We ran MACE-MPA-0 (machine-learned potential) on BaCaRuO4 (space group I4mm) and found that its lowest Γ-point phonon frequency excluding acoustic modes (imaginary reported as negative) is -74.38 1/cm.